| Formula | Case | Method | Remark | Hf-Cl bond length (min) [Å] | Maximum Hf–Cl bond length [Å] | Closest Hf–Ge contact distance to the surface [Å] | Longest adsorbate–surface Hf–Ge bond [Å] | Δz above the uppermost heavy atom of the adsorbate-free surface [Å] |
|---|---|---|---|---|---|---|---|---|
| bare Si0.5Ge0.5(100), with buckled dimers (p(2×2)) | Hf atom (bonded to 4 Cl, and to 2 Ge of the surface) of intact adsorbed HfCl4, coverage 0.82 per nm² | r2SCAN+rVV10 | one random arrangement of the alloy | 2.32 | 2.53 | 2.97 | 2.98 | 1.9 |